1. trigonal Al₅As₅InSb (No. 156): r²SCAN density 4.163 g/cm³, mean distance to the nearest neighbour 2.486 Å, lattice constant a 4.111 Å, lattice constant c 20.34 Å, mean distance from the Sb site to its 4 nearest neighbours 2.644 Å
2. AuInSTe (R3m): optB88-vdW density of states within about 0.2 eV of the Fermi level 0.385 states/eV per atom, elastic constant C11 62.60 GPa, elastic constant C12 53.31 GPa, elastic constant C13 41.82 GPa, elastic constant C33 59.22 GPa, elastic constant C44 -1.33 GPa
3. orthorhombic Bi₂LiNaO₁₂Ti₄ (No. 38): PBEsol (remark: doubtful: it relaxed to a cell whose proportions differ from the given one's by over 8%) volume 12.2 Å³ per atom
4. orthorhombic Br₃ClCs₂Ge (No. 71), -1% (001) biaxial strain: HSE06 calculated smallest direct gap 1.864 eV, hole mass (harmonic mean over directions) 0.197 m_e, energy relative to the unstrained cell 1.105 meV/atom, mean in-plane stress, positive in tension -0.444 GPa
5. monoclinic Mg₂PbTe₄Zn (No. 6): DD-r2SCANH onset of strong absorption (10 per μm) 2.672 eV, reflectance at 589 nm 25.34 %, refractive index at 589 nm 3.027, extinction coefficient at 589 nm 0.000, refractive index at 193 nm 1.871, extinction coefficient at 193 nm 2.152
6. monoclinic Au₂BaS₃SeSi (No. 5), C2 site ordering, fraction of unlike pairs = 50%: HSE06 volume 25.8 Å³ per atom
7. trigonal Cd₂NbNi₂Ti (No. 164): PET-OMat-S (machine-learned potential) (remark: without LO-TO splitting) top optical phonon 268 cm⁻¹
8. C16H15 (P-1): optB88-vdW (remark: doubtful: it includes the strain energy of another functional's geometry) energy of formation -0.09 eV per atom
9. In2Al3NSb4 (R3m): PBEsol energy of formation 0.07 eV per atom
10. orthorhombic Ba₄Pd (No. 43): r²SCAN volume 54.3 Å³ per atom
11. trigonal Cu₂Se (No. 164): HSE06 density of states within about 0.2 eV of the Fermi level 0.215 states/eV per atom
12. rhombohedral Pb₅S₇SnZn (No. 160): MACE-MPA-0 (machine-learned potential) volume 25.9 Å³ per atom